DFT results

At the r2SCAN level, 4H-SiC (P63mc) with a substitutional As concentration of 3.0×10²¹/cm³ (6.25% of Si lattice sites) (periodic array of neutral dopants, site beside 4 C (quasi-cubic), at the undoped r2SCAN lattice, site symmetry 3m) (remark: not checked against measurements; another form is close in energy, and other methods may prefer it) shows an average bond length around As of 1.936 angstrom, a shortest nearest-neighbour bond length at the arsenic atom of 1.932 angstrom, a maximum nearest-neighbor (NN) distance d_max of As of 1.937 angstrom, an As off-center displacement of 0.01 angstrom, a mean radius R_1 of the replaced atom's first coordination shell in the dopant-free host of 1.885 angstrom and a ⟨Δa/a⟩ expected on full cell relaxation of 0.323 %. According to PBEsol ΔSCF on r2SCAN+rVV10 geometries, a Hf atom (in C9H24HfN3O3; bonded to 3 N, and to 2 O of the surface) of the adsorbed product of the step O-Hf(NEtMe)3* + O3 → O-Hf(NEtMe)2(NMeCHMe-OOOH)* (earlier: Hf(NEtMe)4 binds at O-H and loses NEtMe as HNEtMe) on SiO₂(101) (α-cristobalite, single SiOH: 4.9 nm⁻²) (coverage 0.61 per nm²) (remark: its lab check passed, but had no case like this; its calibration, in a metal, may not carry over; the product may have lower forms; less sure for a transition metal in a compound) has a BE(Hf 4f7/2) relative to E_vac of the surface prior to adsorption (single-line experimental calibration) of 20.65 eV.